1. Al₂Mn (Cmcm), Tl at the Al position (next to 6 Al and 6 Mn), 1 in 24: r2SCAN+rVV10 (remark: not the ground state; doubtful: it includes the strain energy of another functional's geometry) substitution energy 2.1 eV
2. HgTlLiTe₂ (C2/m): HISS electron effective mass 0.21 m_e
3. Ca2PbBr6 (C2/m): rVV10 electron effective mass 0.77 m_e
4. Ni₂RhScB (P4/mmm), neutral B vacancy, 30-atom cell: hybrid DFT (HSE06) density of states within about 0.4 eV of the Fermi level 0.345 states/eV per atom